crystal; space group; system; functional; remark; result
rutile tin dioxide; No. 136; substitutional nickel on the tin site, with the pure elements as reservoirs; r²SCAN with HSE06 band edges; not checked against measurements; "formation energy with Fermi level in mid gap 4.28 eV; most stable charge with Fermi level in mid gap 0.00 e"
bare (0001) face of ruthenium; -; "isopropoxodimethylaluminium adsorbed on a full inhibitor layer of acetylacetone (enol) (bound by Hacac → C5H7O2* + ½ H2; 2.5 per nm²), 1.57 nm² cell"; transition-state theory on rev-vdW-DF2//r²SCAN+rVV10; "not checked against measurements; with estimated vibrations"; "Arrhenius activation energy of molecular desorption (250 °C) 1.26 eV; log10 of the rate constant of molecular desorption in s⁻¹ (150 °C) 4.6; log10 of the rate constant of molecular desorption in s⁻¹ (250 °C) 7.5; log10 of the rate constant of molecular desorption in s⁻¹ (350 °C) 9.4"